Within WC, TaNbMo (space group I4/mmm) (remark: doubtful: it includes the strain energy of another functional's geometry) is found to have an energy relative to the composition-weighted average of TaMo2 and TaNb2 in their P4/mmm forms of 9.709 meV atom⁻¹.